We ran hybrid DFT (HSE06) on In2SeS (P-3m1, #164) (-4.5% isotropic strain within the (0001) plane) and found that its calculated E_g (direct) is 2.031 eV.